DFT (PBEsol) gives TiCo6Ge6 [P6/mmm] (ε_biax = -2.4% in the (11-20) plane) an out-of-plane strain ε_⊥ for the (11-20) orientation of 1.775 %.
DFT (PBEsol) predicts that ordered Sn0.2Si0.8C [R3m] (ε_biax = +1.2% in the (11-20) plane) has an out-of-plane strain ε_⊥ for the (11-20) orientation of -0.429 %.
DFT (PBEsol) gives Mn3Ir [P63/mmc] (-0.8% biaxial strain in the (11-20) plane) an out-of-plane strain ε_⊥ for the (11-20) orientation of 0.641 %.
DFT (PBEsol) predicts that lithium niobite (LiNbO2) (ε_biax = -0.5% in the (11-20) plane) has an out-of-plane strain ε_⊥ for the (11-20) orientation of 0.187 %.
DFT (PBE) gives In2GaAlO6 [P-6m2] (ε_biax = +1.5% in the (11-20) plane) an out-of-plane strain ε_⊥ for the (11-20) orientation of -1.353 %.
DFT (PBEsol) gives Li2TaNbO6 [R3] (ε_biax = -2.25% in the (11-20) plane) an out-of-plane strain ε_⊥ for the (11-20) orientation of 1.403 %.
DFT (PBE) gives CdSnO3 [R32] (ε_biax = +1% in the (11-20) plane) an out-of-plane strain ε_⊥ for the (11-20) orientation of -1.003 %.
rVV10 gives Pt2Si3C3Sn2 [P3m1] (+2.4% biaxial strain in the (11-20) plane) an out-of-plane strain ε_⊥ for the (11-20) orientation of -2.211 %.